Calculated properties

Li2PdAl in F-43m, single-crystalline, (111) top surface, I ∥ [10-1], specularity parameter p = 0 at all surfaces by r2SCAN + a Boltzmann size-effect model (remark: not checked against measurements; its bulk resistivity comes from a calculation that missed its lab check) => electrical resistivity at T = 295 K for a square cross-section interconnect line with 5 nm width 24.0 μΩ·cm, electrical resistivity at T = 295 K for a square cross-section interconnect line with 10 nm width 15.6 μΩ·cm, electrical resistivity at T = 295 K for a square cross-section interconnect line with 20 nm width 11.3 μΩ·cm